WSSe, V_{S}^{0} center in a sheet, relative to the pure elements, supercell of 36 atoms by AM05 (remark: doubtful: it includes the strain energy of another functional's geometry) => energy of formation 3.56 eV
Ti3Co2NiSi2Ge [Pm] by GGA-PBE => formation energy from the elements -0.74 eV/atom
LaSi2TaO8 [I-4m2] by SevenNet-0+D3(BJ) (machine-learned potential) => second-order elastic constant C44 49.55 GPa
YAuSn [P63mc] by MACE-MPA-0 (machine-learned potential) => formation energy from the elements -0.85 eV/atom
In2GaPAs2 [P3m1], (11-20) surface, 4.2 Å film by GGA-PBE => γ_surf 0.40 J m-2
CoNi4Si10 [Immm], Ag_{Ni} center (site 2 of 2), 1 of 8 replaced by r²SCAN => substitution energy 3.94 eV
PbS2 [I4/mcm], (100) surface, 6.1 Å film by GGA-PBEsol => average distance from each atom to its closest neighbor 2.352 Å, slab thickness between the outermost nuclei 4.564 Å, minimum interatomic distance 2.064 Å
zinc-blende SiGe, (110)-oriented surface, H-capped slab of thickness 21.8 Å by LDA => electron affinity (EA) 3.47 eV
HfSTe, Bi_{Te} center in a sheet, x_Bi = 14.3% by GGA-PBE => density of states N(E) averaged over approximately E_F ± 0.4 eV 0.307 states/eV per atom
MgZn3O4 [Pm-3m] by GGA-PBE => VRH shear modulus G 74.26 GPa, Hill-averaged Young's modulus 193.4 GPa, energy relative to the composition-weighted average of MgO and ZnO in their Fm-3m forms -4.057 meV atom⁻¹, Poisson's ratio ν_H in the Hill approximation 0.302, longitudinal wave velocity of the polycrystalline aggregate 6.680 km s⁻¹, speed of sound (shear waves, polycrystal) 3.558 km s⁻¹
vacancy-ordered double perovskite rubidium hexachlorotitanate [Fm-3m] by PET-MAD-S 1.6 (machine-learned potential) => formation energy from the elements -2.13 eV/atom [experiment: formation enthalpy -1767 kJ/mol]
Si2CGe [Pmn21], In_{Si} center (3-fold site), x_In = 25% by RPBE (remark: doubtful) => density of states N(E) averaged over approximately E_F ± 0.4 eV 0.094 states/eV per atom